First-principles data

1. alpha-Al2O3 in R-3c, Se on O's site, charge +1, spin 1/2, about C2 symmetry, nucleus: Al with 5 O at 1.76 to 2.12 Å and 1 Se at 2.33 Å, 2.33 Å from the atom with the most spin, mean of 2 alike: PBEsol on HSE06 geometries (remark: this charge is never the stable one; the isotropic part lacks core polarization) a_iso(²⁷Al) 14.1 MHz, axial part b of the aluminum-27 hyperfine interaction (A∥ = A_iso + 2b) 3.25 MHz
2. aluminum nitride, Hf(Al)-Y(Al) pair, charge -1, spin 1, about Cs symmetry, nucleus: Al with 4 N at 1.88 to 1.90 Å, 5.44 Å from the atom with the most spin, mean of 2 alike: DFT-HSE06 (remark: the isotropic part lacks core polarization) a_iso(²⁷Al) 7.20 MHz, axial part b of the aluminum-27 hyperfine interaction (A∥ = A_iso + 2b) 0.42 MHz
3. hexagonal lanthanum oxide in P-3m1, Al(La)-V(O) pair, charge +1, spin 1/2, on the O site with 6 La at a mean 2.73 Å, about Cs symmetry, nucleus: Al with 4 O at 1.80 to 1.81 Å, part of the defect, 6.01 Å from the atom with the most spin: DFT-HSE06 (remark: the isotropic part lacks core polarization) a_iso(²⁷Al) -2.33 MHz, axial part b of the aluminum-27 hyperfine interaction (A∥ = A_iso + 2b) 0.29 MHz